Computed values

Pr2S5Th (space group Pnma) was studied in r2SCAN, where its static dielectric constant equals 18.9.
GaTe (space group R3m) was studied in r2SCAN and r2SCAN+rVV10 (remark: signs depend on the cell's orientation), where its electro-optic coefficient r22 equals -2.37 pm/V, its electro-optic coefficient r33 equals 1.38 pm/V, its electro-optic coefficient r51 equals 0.37 pm/V and its electro-optic coefficient r13 equals 0.30 pm/V.
Within r2SCAN, Sc8Te (space group P-62m) is found to have a Sc RMS displacement per axis at 0 K of 0.050 angstrom and a Te RMS displacement per axis at 0 K of 0.038 angstrom.
Electron transport in ordered Ba0.5Sr1.5Si (space group Pmc2_1) was studied in r2SCAN + SOC (remark: The undoped crystal's own electrons and holes change the coefficient by 10 μV/K or more up to 10¹⁸ per cm³ at 600 K and up to 10¹⁹ at 900 K, and the second set's often at heavier doping and lower temperature too. Those values hang on the gap, and on giving electrons and holes the same relaxation time. r2SCAN usually makes a gap too narrow. HSE06 gives these bands a gap of 0.56 eV), where its thermoelectric power (TEP) at 600 K with doping of 1e+18 per cubic centimetre equals -248 uV/K, its thermoelectric power (TEP) at 600 K with doping of 1e+19 per cubic centimetre equals -234 uV/K and its thermoelectric power (TEP) at 600 K with doping of 1e+20 per cubic centimetre equals -95 uV/K.
Electron transport in Al10Ba3O20Pt (space group C2/m) was studied in r2SCAN + SOC (remark: The electrons are so heavy that they may hop rather than move in bands, which the calculation assumes), where its thermoelectric power (TEP) at 300 K with doping of 1e+18 per cubic centimetre equals -736 uV/K, its thermoelectric power (TEP) at 300 K with doping of 1e+19 per cubic centimetre equals -537 uV/K, its thermoelectric power (TEP) at 300 K with doping of 1e+20 per cubic centimetre equals -337 uV/K and its thermoelectric power (TEP) at 300 K with doping of 1e+21 per cubic centimetre equals -121 uV/K.
O6Sc3Y (space group Ia-3) was studied in r2SCAN, where its vibrational frequency with the highest IR intensity equals 399 cm-1, its I_IR of the strongest band equals 2525 km/mol, its ΣI_IR equals 10279 km/mol and its maximum polar LO phonon wavenumber equals 702 cm-1.
Ga3Rb (space group I-4m2) (at a temperature of 600 K) was studied in r2SCAN, where its phononic part of the thermal conductivity for heat flow along the crystallographic a axis equals 0.79 W/(m K), its LTC along the b-axis equals 0.79 W/(m K) and its lattice thermal conductivity κ_l in the c direction equals 0.90 W/(m K).
Na2ZnS2 (space group Ibam) was studied in r2SCAN, where its rms displacement of Na along the a axis at 298 K equals 0.155 angstrom, its square root of the b-axis mean-square displacement of Na at 298 K equals 0.140 angstrom, its r.m.s. amplitude of thermal vibration of Na along the c-axis at T = 298 K equals 0.188 angstrom, its rms displacement of Zn along the a axis at 298 K equals 0.118 angstrom, its square root of the b-axis mean-square displacement of Zn at 298 K equals 0.133 angstrom and its r.m.s. amplitude of thermal vibration of Zn along the c-axis at T = 298 K equals 0.110 angstrom.
Within r2SCAN, the As 3d core level of Al8SbAs7 (space group F-43m) (reference: arsenic, in space group 166) is found to have an E_B referred to the valence-band maximum (VBM) of 40.13 eV, a shift in binding energy of -1.57 eV, an initial-state contribution to the binding energy shift of -2.12 eV and a final-state contribution to the core-level shift of 0.56 eV.
Electron transport in CuO8P3 (space group C2/m) was studied in r2SCAN + SOC, where its maximum PF/τ at 300 K equals 4.9 ×10¹⁰ W/(m K² s), its maximum PF/τ at 600 K equals 15 ×10¹⁰ W/(m K² s) and its maximum PF/τ at 900 K equals 26 ×10¹⁰ W/(m K² s).
Within r2SCAN+rVV10, Ca2Ga2O2Se3 (space group P-3m1) is found to have a r.m.s. amplitude of thermal vibration of Ca along the c-axis at T = 298 K of 0.104 angstrom, a root-mean-square displacement of calcium perpendicular to the c axis at 298 K of 0.088 angstrom, a r.m.s. amplitude of thermal vibration of Ga along the c-axis at T = 298 K of 0.100 angstrom, a root-mean-square displacement of gallium perpendicular to the c axis at 298 K of 0.097 angstrom, a r.m.s. amplitude of thermal vibration of O along the c-axis at T = 298 K of 0.100 angstrom and a root-mean-square displacement of oxygen perpendicular to the c axis at 298 K of 0.106 angstrom.
Ca2CoNbO6 (space group P21/c) (at 600 K) was studied in r2SCAN+U, where its κ_ph equals 4.2 W/(m K), its lattice thermal conductivity κ_pure of isotopically pure material equals 4.2 W/(m K), its κ_ph with boundary scattering for 100 nm grains equals 3.4 W/(m K), its lattice thermal diffusivity equals 1.2 mm²/s, its constant-volume volumetric heat capacity ρc_v equals 3.48 MJ/(m³ K) and its heat-capacity-weighted phonon–phonon linewidth in per cent of frequency equals 3.9.